{"compound": "Tl2Zn3Cl8", "space_group": "C2/m", "method": "r2SCAN+rVV10", "mean net atomic charge of Tl from Bader analysis [e]": 0.79, "mean net atomic charge of Zn from Bader analysis [e]": 1.19, "mean net atomic charge of Cl from Bader analysis [e]": -0.64}
{"compound": "BaPtAgIn", "space_group": "R3m", "method": "r2SCAN", "mean net atomic charge of Ba from Bader analysis [e]": 1.30, "mean net atomic charge of Pt from Bader analysis [e]": -1.23, "mean net atomic charge of Ag from Bader analysis [e]": -0.41, "mean net atomic charge of In from Bader analysis [e]": 0.34}
{"compound": "CsEuPSe4", "space_group": "#11", "method": "r2SCAN+rVV10", "mean net atomic charge of Cs from Bader analysis [e]": 0.81, "mean net atomic charge of Eu from Bader analysis [e]": 1.50, "mean net atomic charge of P from Bader analysis [e]": 0.52, "mean net atomic charge of Se from Bader analysis [e]": -0.71}
{"compound": "F5PuRb2", "space_group": "#62", "method": "r2SCAN+U", "mean net atomic charge of Rb from Bader analysis [e]": 0.90, "mean net atomic charge of Pu from Bader analysis [e]": 2.30, "mean net atomic charge of F from Bader analysis [e]": -0.82}
{"compound": "NSeTi3", "space_group": "#63", "method": "r2SCAN", "mean net atomic charge of Ti from Bader analysis [e]": 1.20, "mean net atomic charge of N from Bader analysis [e]": -1.95, "mean net atomic charge of Se from Bader analysis [e]": -1.65}
{"compound": "O6PdSr4", "space_group": "#167", "method": "r2SCAN", "mean net atomic charge of Sr from Bader analysis [e]": 1.57, "mean net atomic charge of Pd from Bader analysis [e]": 1.31, "mean net atomic charge of O from Bader analysis [e]": -1.27}
{"compound": "AsNi2P", "space_group": "#14", "method": "r2SCAN", "mean net atomic charge of Ni from Bader analysis [e]": 0.18, "mean net atomic charge of As from Bader analysis [e]": -0.11, "mean net atomic charge of P from Bader analysis [e]": -0.25}
{"compound": "O9Ra3Ta2Ti", "space_group": "#2", "method": "r2SCAN+U", "mean net atomic charge of Ra from Bader analysis [e]": 1.61, "mean net atomic charge of Ti from Bader analysis [e]": 1.75, "mean net atomic charge of Ta from Bader analysis [e]": 2.89, "mean net atomic charge of O from Bader analysis [e]": -1.38}
{"compound": "CuPt3Sn4Y2", "space_group": "#115", "method": "r2SCAN", "mean net atomic charge of Y from Bader analysis [e]": 1.79, "mean net atomic charge of Pt from Bader analysis [e]": -1.55, "mean net atomic charge of Cu from Bader analysis [e]": -0.24, "mean net atomic charge of Sn from Bader analysis [e]": 0.33}
{"compound": "Ag3S4Te", "space_group": "#121", "method": "r2SCAN+rVV10", "mean net atomic charge of Ag from Bader analysis [e]": 0.45, "mean net atomic charge of Te from Bader analysis [e]": 1.20, "mean net atomic charge of S from Bader analysis [e]": -0.64}
{"compound": "Y6Cu2C", "space_group": "P21/c", "method": "r2SCAN", "mean net atomic charge of Y from Bader analysis [e]": 1.32, "mean net atomic charge of Cu from Bader analysis [e]": -2.52, "mean net atomic charge of C from Bader analysis [e]": -2.42}
{"compound": "FeCu4", "space_group": "R-3m", "method": "r2SCAN", "mean net atomic charge of Fe from Bader analysis [e]": 0.17, "mean net atomic charge of Cu from Bader analysis [e]": -0.04}